When the first transition state in the aqueous cleavage of the Ge-O bond of GeCl2(OH)-OGeH3 (a cluster model of GeO2) by acid hydrolysis with H3O⁺ (3 further explicit waters, etchant at 1 mol/L, associative path; at this point: Ge-O forms) is calculated with ωB97M-V/SMD//B3LYP-D4, the Ge-O Wiberg bond order (bond to the leaving group) is 0.83, the intrinsic atomic orbital charge on the central Ge is 1.43 e, the intrinsic atomic orbital charge on the leaving O is -0.89 e and the Ge-O Wiberg bond order (forming bond) is 0.09. When the second transition state in the aqueous cleavage of the Ge-O bond of GeH(GeH3)2-OH (a cluster model of germanium) by F⁻ (3 further explicit waters, etchant at 1 mol/L, associative path; at this point: H transfer) is calculated with ωB97M-V/SMD//B3LYP-D4, the Ge-O Wiberg bond order (bond to the leaving group) is 0.29, the intrinsic atomic orbital charge on the central Ge is 0.61 e and the intrinsic atomic orbital charge on the leaving O is -0.81 e. When the fourth transition state in the aqueous cleavage of the Ge-O bond of GeF3-OSiH3 (a cluster model of SiGe's oxide) by HF (3 further explicit waters, etchant at 1 mol/L, associative path; at this point: H transfer) is calculated with ωB97M-V/SMD//B3LYP-D4, the Ge-O Wiberg bond order (bond to the leaving group) is 0.35, the intrinsic atomic orbital charge on the central Ge is 1.86 e and the intrinsic atomic orbital charge on the leaving O is -0.80 e. We ran ωB97M-V/SMD//B3LYP-D4 on the second transition state in the aqueous cleavage of the Ge-O bond of GeH3-OH by HF (3 further explicit waters, etchant at 1 mol/L, associative path; at this point: 2 H transfers) and found that its Ge-O Wiberg bond order (bond to the leaving group) is 0.51, its intrinsic atomic orbital charge on the central Ge is 0.82 e and its intrinsic atomic orbital charge on the leaving O is -0.89 e. When the fourth intermediate in the aqueous cleavage of the Ge-O bond of GeF3-OSiH3 (a cluster model of SiGe's oxide) by HCl (3 further explicit waters, etchant at 1 mol/L, its parts already together, associative path; at this point: adduct) is calculated with ωB97M-V/SMD//B3LYP-D4, the Ge-O Wiberg bond order (bond to the leaving group) is 0.32, the intrinsic atomic orbital charge on the central Ge is 1.68 e, the intrinsic atomic orbital charge on the leaving O is -0.80 e and the Ge-Cl Wiberg bond order (new bond) is 0.73. We ran ωB97M-V/SMD//B3LYP-D4 on TS3 for Ge–O bond cleavage in GeCl2(OH)-OGeH3 (GeO2 cluster model) by aqueous OH⁻ (3 further explicit waters, etchant at 1 mol/L, associative path; at this point: 3 H transfers) and found that its Ge-O Wiberg bond order (bond to the leaving group) is 0.58, its intrinsic atomic orbital charge on the central Ge is 1.49 e and its intrinsic atomic orbital charge on the leaving O is -0.91 e. When the first intermediate in the aqueous cleavage of the Ge-O bond of Ge(OH)3-OSi(OH)3 (a cluster model of SiGe's oxide) by HF with H3O⁺ (3 further explicit waters, etchant at 1 mol/L, its parts already together, associative path; at this point: adduct) is calculated with ωB97M-V/SMD//B3LYP-D4, the Ge-O Wiberg bond order (bond to the leaving group) is 0.51, the intrinsic atomic orbital charge on the central Ge is 1.78 e, the intrinsic atomic orbital charge on the leaving O is -0.98 e and the Ge-F Wiberg bond order (new bond) is 0.49. When the sixth transition state in the aqueous cleavage of the Ge-O bond of Ge(OH)2F-OSiH3 (a cluster model of SiGe's oxide) by HF with H3O⁺ (3 further explicit waters, etchant at 1 mol/L, its parts already together, associative path; at this point: Ge-O breaks) is calculated with ωB97M-V/SMD//B3LYP-D4, the Ge-O Wiberg bond order (bond to the leaving group) is 0.07, the intrinsic atomic orbital charge on the central Ge is 1.83 e and the intrinsic atomic orbital charge on the leaving O is -0.90 e. We ran ωB97M-V/SMD//B3LYP-D4 on the third saddle point along the reaction path for Ge–O bond rupture by H3PO4 in water-solvated Ge(OH)3-OGeH3 (cluster model for GeO2) (3 further explicit waters, etchant at 1 mol/L, associative path; at this point: Ge-O breaks) and found that its Ge-O Wiberg bond order (bond to the leaving group) is 0.16, its intrinsic atomic orbital charge on the central Ge is 1.76 e and its intrinsic atomic orbital charge on the leaving O is -0.83 e. When the third intermediate in the aqueous cleavage of the Ge-O bond of Ge(OH)3-OSi(OH)3 (a cluster model of SiGe's oxide) by water (3 further explicit waters, in pure water, associative path; at this point: adduct) is calculated with ωB97M-V/SMD//B3LYP-D4, the Ge-O Wiberg bond order (bond to the leaving group) is 0.32, the intrinsic atomic orbital charge on the central Ge is 1.74 e and the intrinsic atomic orbital charge on the leaving O is -0.86 e. We ran ωB97M-V/SMD//B3LYP-D4 on the first transition state in the aqueous cleavage of the Ge-O bond of GeH2(GeH3)-OH (a cluster model of germanium) by HF with H3O⁺ (3 further explicit waters, etchant at 1 mol/L, its parts already together, associative path; at this point: Ge-F forms and H transfer) and found that its Ge-O Wiberg bond order (bond to the leaving group) is 0.44, its intrinsic atomic orbital charge on the central Ge is 0.65 e, its intrinsic atomic orbital charge on the leaving O is -0.70 e and its Ge-F Wiberg bond order (forming bond) is 0.20. We ran ωB97M-V/SMD//B3LYP-D4 on the third transition state in the aqueous cleavage of the Ge-O bond of Ge(OH)3-OH by HCl (3 further explicit waters, etchant at 1 mol/L, its parts already together, associative path; at this point: Ge-O breaks) and found that its Ge-O Wiberg bond order (bond to the leaving group) is 0.11, its intrinsic atomic orbital charge on the central Ge is 1.61 e and its intrinsic atomic orbital charge on the leaving O is -0.77 e. When the first transition state in the aqueous cleavage of the Ge-O bond of Ge(OH)3-OGeH3 (a cluster model of GeO2) by acid hydrolysis with H3O⁺ (3 further explicit waters, etchant at 1 mol/L, associative path; at this point: Ge-O forms and H transfer) is calculated with ωB97M-V/SMD//B3LYP-D4, the Ge-O Wiberg bond order (bond to the leaving group) is 0.58, the intrinsic atomic orbital charge on the central Ge is 1.75 e, the intrinsic atomic orbital charge on the leaving O is -0.82 e and the Ge-O Wiberg bond order (forming bond) is 0.26. When TS2 for Ge–O cleavage in GeCl(OH)2-OGeH3 (GeO2 cluster model) by F⁻ in water (3 further explicit waters, etchant at 1 mol/L, associative path; at this point: Ge-O forms) is calculated with ωB97M-V/SMD//B3LYP-D4, the Ge-O Wiberg bond order (bond to the leaving group) is 0.68, the intrinsic atomic orbital charge on the central Ge is 1.58 e, the intrinsic atomic orbital charge on the leaving O is -0.91 e and the Ge-O Wiberg bond order (forming bond) is 0.10. We ran ωB97M-V/SMD//B3LYP-D4 on the second intermediate in the aqueous cleavage of the Ge-O bond of Ge(OH)2F-OSiH3 (a cluster model of SiGe's oxide) by HF (3 further explicit waters, etchant at 1 mol/L, associative path; at this point: adduct) and found that its Ge-O Wiberg bond order (bond to the leaving group) is 0.64, its intrinsic atomic orbital charge on the central Ge is 1.78 e and its intrinsic atomic orbital charge on the leaving O is -1.00 e. When the second intermediate in the aqueous cleavage of the Ge-O bond of Ge(OH)3-OH by HF with H3O⁺ (3 further explicit waters, etchant at 1 mol/L, its parts already together, associative path; at this point: adduct) is calculated with ωB97M-V/SMD//B3LYP-D4, the Ge-O Wiberg bond order (bond to the leaving group) is 0.72, the intrinsic atomic orbital charge on the central Ge is 1.80 e, the intrinsic atomic orbital charge on the leaving O is -0.83 e and the Ge-F Wiberg bond order (new bond) is 0.53.